With rVV10, we obtain for a freestanding sheet of ZrSnS2Te2 in Pm, #6 (number of layers: 5) a density of states within about 0.2 eV of the Fermi level of 0.298 states/eV per atom. With HSE06, we obtain for Au4Cu5Zn in C2/m, #12 a density of states within about 0.2 eV of the Fermi level of 0.224 states/eV per atom.